Computed values

| Formula | Symmetry | System | Theory | Remark | Formation energy [eV] |
|---|---|---|---|---|---|
| GeSi₉C₂ | Pm | neutral Cuᵢ center, 24-atom cell, chemical potentials of the pure elements | DFT-PBE | doubtful: it includes the strain energy of another functional's geometry | 1.87 |
| In₂GaAlO₆ | P6̄m2 | neutral Alᵢ center, 30-atom cell, chemical potentials of the pure elements | SevenNet-l3i5 (machine-learned potential) | - | 1.24 |
| Ga₂AlAs₃ | Imm2 | neutral Al_Ga center, 30-atom cell, chemical potentials of the pure elements | DFT-PBE | - | -0.27 |
| HfZrTi4N6 | C2/m | neutral Hf-on-Ti antisite (site 1 of 2), 24-atom cell, from the pure elements | DFT-r2SCAN | doubtful | 0.16 |
| AlIn₃P₄ | P4̄3m | neutral Pᵢ center, 32-atom cell, chemical potentials of the pure elements | SevenNet-l3i5+D3(BJ) (machine-learned potential) | - | 1.90 |
| Pt₅InPb | P4/mmm | neutral v_In center, 28-atom cell, chemical potentials of the pure elements | DFT-PBE | - | 2.49 |
| Sn3GeO8 | Pmmm | neutral Sn vacancy (site 2 of 3), 24-atom cell, from the pure elements | DFT-PBEsol | - | 12.13 |
| Ta2NbC3 | P-3m1 | neutral C vacancy (next to 6 Ta), 24-atom cell, from the pure elements | SevenNet-0 (machine-learned potential) | - | 0.69 |